HgZnS2 in R3m, neutral Zn-on-Hg antisite, 28-atom cell, from the pure elements / PBE / formation energy: -1.5 eV
In₄AlPAs₄(112̄0) surface in R3m, rhombohedral, 8.6 Å film / PBE+D3 / ionization energy: 5.0 eV
MgZn₃O₄ in R3m, rhombohedral / PBE / lattice constant a: 3.272 Å / lattice constant c: 31.95 Å
Al5InGa2Se8, sheet / PBE (remark: doubtful) / hole mass (harmonic mean over directions): 3.682 m_e
ScInN₂ in C2/m, monoclinic / r2SCAN / computed band gap: 1.8 eV
AgInCl4 in C2/m / PET-OMat-S+D3(BJ) (machine-learned potential) / volume: 25 Å³ per atom
TaNbP2 in Pc / PBEsol / mean distance from Nb to its 6 nearest neighbours: 2.521 Å / mean distance from Ta to its 6 nearest neighbours: 2.520 Å
TiSe in Pnma, (100) surface, 9.6 Å film / PBEsol (remark: doubtful: the cells may differ in a second way, such as a distortion that only some of them made, so their differences needn't come from the stated change) / surface energy: 1.4 J/m²